Calculated properties

formula	space group	system	method	result
Al8SbAs7	F-43m	interstitial F, an ordered alloy	DD-RSH-CAM	shortest F–Al bond length, q = +1 1.73 Å; shortest F–Al bond length, q = 0 1.83 Å; shortest F–Al bond length, q = -1 2.03 Å
cubic InAl3As4	P-43m	F(i), ordered alloy	DD-RSH-CAM	shortest F–Al bond length, q = +1 1.73 Å; shortest F–Al bond length, q = -1 1.95 Å